With r2SCAN+rVV10 with HSE06 band edges, we obtain for monoclinic F1 O3 P1 Sn1 (P2_1/c) a p-type doping limit above the VBM of 1.13 eV.
With r2SCAN+rVV10 with HSE06 band edges, we obtain for In4AsP3 (P-43m) a p-type doping limit above the VBM of -0.47 eV and an n-type doping limit below the CBM of -0.92 eV.